1. lanthanum-doped wurtzite Al₀.₆₇Sc₀.₃₃N (16.7% of cation sites), ε = +1% (biaxial), (0001) film, Al₂₄Sc₁₆La₈N₄₈ SQS supercell, collective wurtzite-to-wurtzite inversion via the layered-hexagonal geometry: DFT-PBEsol (remark: not checked against measurements) switching barrier 177.7 meV per formula unit, energy of the reversed state relative to the start, with the dopants left in place 4.0 meV per formula unit, spontaneous polarization (half the charge switched along c) 87.2 μC/cm²
2. gallium-doped wurtzite Al₀.₆₇Sc₀.₃₃N (16.7% of cation sites), ε = -2% (biaxial), (0001) film, Al₂₄Sc₁₆Ga₈N₄₈ SQS supercell, collective wurtzite-to-wurtzite inversion via the layered-hexagonal geometry: DFT (LDA) (remark: not checked against measurements) switching barrier 373.5 meV per formula unit, energy of the reversed state relative to the start, with the dopants left in place 1.4 meV per formula unit
3. polar orthorhombic (Pca21) ZrO2 with La on 6.25% of the cation sites and compensating vacancies on 1.56% of the O sites, stress-free, one quasi-random Zr30La2O63 cell, lowest unconstrained path found for polarization reversal in 32 formula units: DFT (LDA) (remark: not checked against measurements) switching barrier 25.3 meV per formula unit
4. Yb-substituted polar orthorhombic ZrO₂ with Yb on 6.25% of cation sites and 1.56% of the O sites vacant to compensate it, no applied stress, one quasirandom Zr₃₀Yb₂O₆₃ supercell, single-domain homogeneous reversal, Pbcm-mediated, O crossing from one side of the cation planes to the other: DFT-r2SCAN (remark: not checked against measurements) switching barrier 146.9 meV per formula unit, energy of the reversed state relative to the start, with the dopants left in place 2.1 meV per formula unit, spontaneous polarization (half the charge switched along c) 67.7 μC/cm²